DFT (r2SCAN) predicts that a neutral single vacancy ($\mathrm{v_{W}}$) in W [Pm-3n, cubic] (lowest-energy W site) (remark: not checked against measurements) has a ΔE$_{f}$ of 3.78 eV. Experimentally, W (Im-3m) has a vacancy formation energy of 3.5 eV.
r²SCAN+rVV10 on rescaled r²SCAN geometries gives a neutral Ti vacancy defect ($\mathrm{v_{Ti}}$) in TiAl$_{3}$ [I4/mmm, tetragonal] (Δμ_Ti = 0 relative to the pure element) (remark: not checked against measurements) a ΔE$_{f}$ of 2.78 eV.